{"compound": "NbTaO₅", "space_group": "Pm, monoclinic", "system": "+2% uniaxial deformation along [001], cell otherwise fixed", "method": "GGA-PBEsol", "average nearest-neighbour interatomic distance [Å]": 1.928, "min. O–1NN distance [Å]": 1.880, "maximum distance from O to its first-shell neighbors [Å]": 2.189}
{"compound": "MoNbO₅", "space_group": "Amm2, orthorhombic", "system": "+2.4% (001) biaxial strain, out-of-plane dimension fixed", "method": "GGA-PBEsol", "average nearest-neighbour interatomic distance [Å]": 1.931, "min. Nb–1NN distance [Å]": 1.835, "maximum distance from Nb to its first-shell neighbors [Å]": 2.042}
{"compound": "α-Zr", "system": "+3% (101̄0) biaxial strain, out-of-plane dimension fixed", "method": "GGA-PBE", "average nearest-neighbour interatomic distance [Å]": 3.258, "min. Zr–1NN distance [Å]": 3.258, "maximum distance from Zr to its first-shell neighbors [Å]": 3.330}
{"compound": "GaYN₂", "space_group": "P4/mmm, tetragonal", "system": "keeping the YInN₂ lattice", "method": "GGA-PBE", "average nearest-neighbour interatomic distance [Å]": 2.412, "mean Ga-site bond distance (CN = 6) [Å]": 2.412}
{"compound": "WAl", "space_group": "P4/mmm", "system": "on the lattice of TiAl", "method": "GGA-PBE", "average nearest-neighbour interatomic distance [Å]": 2.822, "mean W-site bond distance (CN = 12) [Å]": 2.842}
{"compound": "Sn₈AuPd", "space_group": "C222, orthorhombic", "system": "+1.6% uniaxial deformation along [010], cell otherwise fixed", "method": "GGA-PBEsol", "average nearest-neighbour interatomic distance [Å]": 2.807, "min. Pd–1NN distance [Å]": 2.796, "maximum distance from Pd to its first-shell neighbors [Å]": 2.804}
{"compound": "YLaH₆O₆", "space_group": "P6̄, hexagonal", "system": "keeping the YInH₆O₆ lattice", "method": "GGA-PBEsol", "average nearest-neighbour interatomic distance [Å]": 1.183, "mean La-site bond distance (CN = 6) [Å]": 2.472}
{"compound": "cubic BaTiO3", "space_group": "Pm-3m", "system": "+2.4% biaxial strain in the (001) plane, other dimensions held", "method": "r²SCAN", "average nearest-neighbour interatomic distance [Å]": 2.190, "min. Ba–1NN distance [Å]": 2.861, "maximum distance from Ba to its first-shell neighbors [Å]": 2.895}
{"compound": "TiHfSr₂O₆", "space_group": "Pmm2, orthorhombic", "system": "shear strain of +1.2% between the [001] and [010] directions", "method": "GGA-PBEsol", "average nearest-neighbour interatomic distance [Å]": 2.087, "min. Sr–1NN distance [Å]": 2.668, "maximum distance from Sr to its first-shell neighbors [Å]": 3.118}
{"compound": "TiNF", "space_group": "F4̄3m, cubic", "system": "keeping the ZrNF lattice", "method": "GGA-PBEsol", "average nearest-neighbour interatomic distance [Å]": 2.231, "mean Ti-site bond distance (CN = 8) [Å]": 2.231}
{"compound": "SnZnBr₆", "space_group": "R3̄, rhombohedral", "system": "keeping the ZnTiBr₆ lattice", "method": "GGA-PBEsol", "average nearest-neighbour interatomic distance [Å]": 2.571, "mean Sn-site bond distance (CN = 6) [Å]": 2.620}
{"compound": "Ge₂N₂O", "space_group": "Cmc2₁, orthorhombic", "system": "+2.4% (100) biaxial strain, out-of-plane dimension fixed", "method": "GGA-PBE", "average nearest-neighbour interatomic distance [Å]": 1.825, "min. O–1NN distance [Å]": 1.797, "maximum distance from O to its first-shell neighbors [Å]": 1.797}